Calculated properties

| formula | symmetry | system | theory | remark | result |
|---|---|---|---|---|---|
| (100)-oriented SrAgVTe3 surface | P2_1/m | 7.6 Å film | mBEEF | - | density of states within about 0.2 eV of the Fermi level 0.402 states/eV per atom; spin polarisation near the Fermi level 95.57 %; largest spin moment on one atom 2.340 μB |
| Hf2CrRh | P4/mmm | - | r²SCAN | - | density of states within about 0.2 eV of the Fermi level 0.524 states/eV per atom; mean Fermi velocity 3.406 10⁵ m/s; spin polarisation near the Fermi level -50.95 %; largest spin moment on one atom 1.711 μB |
| BaZn2InSn | P4/nmm | - | vdW-DF-C09 | - | density of states within about 0.2 eV of the Fermi level 0.340 states/eV per atom |
| (110)-oriented Ir4Ni5 surface | I4/mmm | 16.5 Å film | GGA-PBEsol | - | density of states within about 0.2 eV of the Fermi level 1.613 states/eV per atom |
| (100)-oriented W2RuNi surface | I4/mmm | 5.7 Å film | GGA-PBEsol | - | density of states within about 0.2 eV of the Fermi level 1.002 states/eV per atom |
| La3Rh2NiSn3 | P-62m | - | HSE | - | density of states within about 0.2 eV of the Fermi level 0.426 states/eV per atom |
| YRhNiB2C | I-4m2 | - | LDA | - | density of states within about 0.2 eV of the Fermi level 0.213 states/eV per atom |
| AlB2-type VB2 | P6/mmm | (10-11) surface, 15.6 Å film | mBEEF | - | density of states within about 0.2 eV of the Fermi level 0.362 states/eV per atom |
| Sn4Bi2P | R-3m | (10-11) surface, 7.4 Å film | HSE | doubtful | density of states within about 0.2 eV of the Fermi level 0.377 states/eV per atom |
| AuSn | P4/mmm | - | r²SCAN | - | density of states within about 0.2 eV of the Fermi level 0.424 states/eV per atom; mean Fermi velocity 12.39 10⁵ m/s |
| SrLa2P | R3m | - | r2SCAN+rVV10+SOC | - | density of states within about 0.2 eV of the Fermi level 1.347 states/eV per atom; mean Fermi velocity 1.975 10⁵ m/s |
| MgY2 | P4/mmm | - | GGA-PBEsol | - | density of states within about 0.2 eV of the Fermi level 1.334 states/eV per atom |
| CuAuSn | I4/mmm | - | HSE03 | - | density of states within about 0.2 eV of the Fermi level 0.261 states/eV per atom |
| HfSeTe | P-3m1 | 2D sheet, 3 layers | rev-vdW-DF2 | - | density of states within about 0.2 eV of the Fermi level 0.222 states/eV per atom |
| (100)-oriented TiPt4 surface | Imma | 7.9 Å film | HISS | - | density of states within about 0.2 eV of the Fermi level 0.459 states/eV per atom |
| (010)-oriented BaIn4Sb2 surface | C2/m | 5.1 Å film | r²SCAN | - | density of states within about 0.2 eV of the Fermi level 0.441 states/eV per atom |
| In2AlSb3 | Cm | - | r²SCAN | - | density of states within about 0.2 eV of the Fermi level 0.383 states/eV per atom |
| (101)-oriented RuAl8 surface | I4/mmm | 14.2 Å film | r²SCAN | - | density of states within about 0.2 eV of the Fermi level 0.406 states/eV per atom |
| BaPdGeSi2 | I4mm | - | HSE12s | - | density of states within about 0.2 eV of the Fermi level 0.317 states/eV per atom |
| (110)-oriented Nb2FePd surface | P4/mmm | 4.0 Å film | GGA-PBEsol | - | density of states within about 0.2 eV of the Fermi level 1.112 states/eV per atom |
| (100)-oriented NbW8 surface | I4/mmm | 19.0 Å film | GGA-PBEsol | - | density of states within about 0.2 eV of the Fermi level 0.601 states/eV per atom |
| SrCuO2 | Cmcm | - | r²SCAN | - | density of states within about 0.2 eV of the Fermi level 0.168 states/eV per atom |
| (100)-oriented LaPdNiSb2 surface | P4/nmm | 4.6 Å film | r2SCAN+rVV10 | - | density of states within about 0.2 eV of the Fermi level 0.515 states/eV per atom |
| (110)-oriented Heusler ScPt2In surface | - | 9.2 Å film | GGA-PBEsol | - | density of states within about 0.2 eV of the Fermi level 0.406 states/eV per atom |
| (0001)-oriented Y2Pd6B surface | R-3m | 18.5 Å film | vdW-DF3-opt2 | - | density of states within about 0.2 eV of the Fermi level 0.476 states/eV per atom |
| Sr2CaAg6 | - | (10-10) film, about 7 Å thick ({11-20} on the underlying hexagonal axes) | GGA-PBEsol | doubtful: the k-mesh, or the interpolation on it, may be too coarse | density of states within about 0.2 eV of the Fermi level 0.337 states/eV per atom |
| PtAg3Zn4 | - | (110) film, about 8 Å thick, with In for the outermost Ag | HSE | - | density of states within about 0.2 eV of the Fermi level 0.286 states/eV per atom |
| Sc3RhCu2 | - | thin (10-10)-oriented layer, about 8 Å thick ({211} on the underlying cubic axes), with Au for the outermost Cu | r²SCAN | - | density of states within about 0.2 eV of the Fermi level 0.724 states/eV per atom |
| Ti4GaC2As | P-6m2 | (11-20) surface, 7.7 Å film | GGA-PBEsol | - | density of states within about 0.2 eV of the Fermi level 0.624 states/eV per atom |
| (100)-oriented Au2InSn surface | Pmmn | 8.5 Å film | GGA-PBEsol | - | density of states within about 0.2 eV of the Fermi level 0.458 states/eV per atom |
| (10-10)-oriented Ni3In surface | P6_3/mmc | 13.7 Å film | BEEF-vdW | - | density of states within about 0.2 eV of the Fermi level 1.039 states/eV per atom; spin polarisation near the Fermi level -42.97 %; largest spin moment on one atom 0.373 μB |
| (100)-oriented ZrTa2WC4 surface | I-4m2 | 8.9 Å film | r²SCAN | - | density of states within about 0.2 eV of the Fermi level 0.393 states/eV per atom |